[DFT (LDA)] (100) Si3C2Ge surface in Imm2, No. 44, 9.7 Å thick film: electron affinity = 4.83 eV